Simulation summary

1. the gas-phase reaction InH3(OMe2) → InH3 + Me2O: PBE0-D3(BJ) In-O distance to the leaving ligand in the reactant 2.385 Å, total Wiberg-Mayer bond order to the leaving ligand 0.25, relaxed force constant of the bond that breaks 51 N/m, Bader charge on the leaving ligand in the reactant 0.04 e, electronic dissociation energy to unrelaxed fragments 65 kJ/mol
2. the gas-phase reaction InMe2(OH) → InMe2 + OH: PBE0-D3(BJ) In-O distance to the leaving ligand in the reactant 2.010 Å, total Wiberg-Mayer bond order to the leaving ligand 0.78, relaxed force constant of the bond that breaks 268 N/m, Bader charge on the leaving ligand in the reactant -0.68 e, electronic dissociation energy to unrelaxed fragments 400 kJ/mol
3. gas-phase reaction In(OEt) → In + OEt: PBE0-D3(BJ) In-O distance to the leaving ligand in the reactant 2.012 Å, total Wiberg-Mayer bond order to the leaving ligand 0.87, relaxed force constant of the bond that breaks 215 N/m, Bader charge on the leaving ligand in the reactant -0.70 e, electronic dissociation energy to unrelaxed fragments 346 kJ/mol
4. the gas-phase reaction In(OAc) → In + OAc: PBE0-D3(BJ) In-O distance to the leaving ligand in the reactant 2.318 Å, total Wiberg-Mayer bond order to the leaving ligand 0.69, Bader charge on the leaving ligand in the reactant -0.76 e, electronic dissociation energy to unrelaxed fragments 444 kJ/mol